We ran r²SCAN on a Zn atom (bonded to 4 O; 2.95 Å from the defect) at an O vacancy (charge +2; the missing O was bonded to 1 In, 1 Ga and 1 Zn; nearest metals In at 2.1 Å, Zn at 2.2 Å, Ga at 2.4 Å, Zn at 2.9 Å and Zn at 3.0 Å) in amorphous InGaZnO4 (a-InGaZnO4) (remark: such values missed their lab check; a learned potential made the glass) and found that its zinc-67 quadrupolar coupling C_Q is 22.8 MHz and its quadrupolar asymmetry parameter ηQ is 0.76.